Simulation summary

[r2SCAN+rVV10//rev-vdW-DF2] solid W(C9H14N2)(CO)5 (C9H14N2 has SMILES C=CCN1[C-]=[N+](CC=C)CC1), molecular crystal, space group P21/c, 4 formula units per primitive cell (remark: the same calculation in rev-vdW-DF2 missed its lab check on differences between like compounds; melting and decomposition are ignored): log₁₀(P_sat/Pa) at 25 °C = -4.9, log₁₀(P_sat/Pa) at 75 °C = -1.5, log₁₀(P_sat/Pa) at 125 °C = 1.0, log₁₀(P_sat/Pa) at 175 °C = 3.0, sublimation point at 1 Torr = 425 K
[r2SCAN-D4//rev-vdW-DF2] Yb2(C5H5)4(NH2)2 crystal, molecular crystal, space group I222 (remark: the same calculation in rev-vdW-DF2 missed its lab check on differences between like compounds; melting and decomposition are ignored; this method overstates metal-organics' vapor pressures, on average over tenfold): log₁₀(P_sat/Pa) at 25 °C = -6.1, log₁₀(P_sat/Pa) at 200 °C = 2.2, log₁₀(P_sat/Pa) at 250 °C = 3.5, log₁₀(P_sat/Pa) at 300 °C = 4.6, sublimation point at 1 Torr = 471 K
[r2SCAN+rVV10//rev-vdW-DF2] solid Os(C9H5F3N3)2(CO)2 (C9H5F3N3 has SMILES FC(F)(F)c1cc(-c2ccccn2)[n-]n1), P2/c molecular crystal, primitive cell of 4 formula units, disorder represented by an ordered model (remark: the same calculation in rev-vdW-DF2 missed its lab check on differences between like compounds; melting and decomposition are ignored; a very soft mode may overstate the entropy and pressure): log₁₀(P_sat/Pa) at 25 °C = -11.4, log₁₀(P_sat/Pa) at 175 °C = -1.5, log₁₀(P_sat/Pa) at 225 °C = 0.4, log₁₀(P_sat/Pa) at 275 °C = 2.0, sublimation point at 1 Torr = 554 K
[rev-vdW-DF2] solid Re(Me)4O, molecular crystal, space group C2/c, 2 formula units per primitive cell (remark: this method missed its lab check on differences between like compounds; melting and decomposition are ignored; this method overstates metal-organics' vapor pressures, on average over tenfold; this functional's sublimation energies depend on the pseudopotentials): log₁₀(P_sat/Pa) at -50 °C = -1.1, log₁₀(P_sat/Pa) at 0 °C = 1.8, log₁₀(P_sat/Pa) at 25 °C = 2.9, log₁₀(P_sat/Pa) at 50 °C = 3.8, sublimation point at 1 Torr = 279 K
[PBE0-D4//rev-vdW-DF2] solid C6H12BNO3 (SMILES C1C[N+]23CCO[B-]2(O1)OCC3), molecular crystal, space group Pca21, 4 formula units per primitive cell (remark: the same calculation in rev-vdW-DF2 missed its lab check on differences between like compounds; melting and decomposition are ignored; the molecule's bonding changes as it leaves the crystal): log₁₀(P_sat/Pa) at 25 °C = -3.2, log₁₀(P_sat/Pa) at 150 °C = 2.2, log₁₀(P_sat/Pa) at 200 °C = 3.6, log₁₀(P_sat/Pa) at 250 °C = 4.7, sublimation point at 1 Torr = 420 K
[rev-vdW-DF2] solid Bi2(Et)4Te, molecular lattice, space group P43212, primitive-cell Z = 4 (remark: this method missed its lab check on differences between like compounds; melting and decomposition are ignored; this method overstates metal-organics' vapor pressures, on average over tenfold; a very soft mode may overstate the entropy and pressure; this functional's sublimation energies depend on the pseudopotentials): log₁₀(P_sat/Pa) at 25 °C = -5.3, log₁₀(P_sat/Pa) at 100 °C = -0.5, log₁₀(P_sat/Pa) at 150 °C = 1.7, log₁₀(P_sat/Pa) at 200 °C = 3.4, sublimation point at 1 Torr = 435 K
[r2SCAN-D4//rev-vdW-DF2] solid Os(C8H10O)(acac)2 (C8H10O has SMILES C1=CC2CC=CC(C1)O2), hypothetical P-1 molecular crystal with 2 formula units in the primitive cell, packing taken from the Ru analog (remark: the same calculation in rev-vdW-DF2 missed its lab check on differences between like compounds; melting and decomposition are ignored; this method overstates metal-organics' vapor pressures, on average over tenfold): log₁₀(P_sat/Pa) at 25 °C = -4.1, log₁₀(P_sat/Pa) at 125 °C = 1.5, log₁₀(P_sat/Pa) at 175 °C = 3.4, log₁₀(P_sat/Pa) at 225 °C = 4.8, sublimation point at 1 Torr = 413 K
[PBE0-D4//rev-vdW-DF2] solid Ti(C6H10NO2)2(OtBu)2 (C6H10NO2 has SMILES CC([O-])=CC(=O)N(C)C), molecular solid crystallizing in C2/c, primitive cell containing 2 formula units (remark: the same calculation in rev-vdW-DF2 missed its lab check on differences between like compounds; melting and decomposition are ignored; this method overstates metal-organics' vapor pressures, on average over tenfold): log₁₀(P_sat/Pa) at 25 °C = -1.6, log₁₀(P_sat/Pa) at 100 °C = 2.8, log₁₀(P_sat/Pa) at 150 °C = 4.9, log₁₀(P_sat/Pa) at 200 °C = 6.5, sublimation point at 1 Torr = 359 K
[rev-vdW-DF2] solid Mo(C5H8N2)(CO)5 (C5H8N2 has SMILES Cn1[c-][n+](C)cc1), molecular crystal, space group Cc, 4 formula units per primitive cell, hypothetical packing copied from the Cr analogue (remark: this method missed its lab check on differences between like compounds; melting and decomposition are ignored; this method overstates metal-organics' vapor pressures, on average over tenfold; this functional's sublimation energies depend on the pseudopotentials): log₁₀(P_sat/Pa) at 25 °C = -0.7, log₁₀(P_sat/Pa) at 75 °C = 1.9, log₁₀(P_sat/Pa) at 125 °C = 3.9, sublimation point at 1 Torr = 353 K
[PBE0-D4//rev-vdW-DF2] solid Fe(C7H5Cl2)(C5H5) (C7H5Cl2 has SMILES ClC(Cl)=C[c-]1cccc1), molecular solid crystallizing in P21/c, primitive cell containing 4 formula units (remark: the same calculation in rev-vdW-DF2 missed its lab check on differences between like compounds; melting and decomposition are ignored; this method overstates metal-organics' vapor pressures, on average over tenfold): log₁₀(P_sat/Pa) at 25 °C = 0.7, log₁₀(P_sat/Pa) at 50 °C = 2.0, log₁₀(P_sat/Pa) at 100 °C = 3.9, log₁₀(P_sat/Pa) at 150 °C = 5.4, sublimation point at 1 Torr = 327 K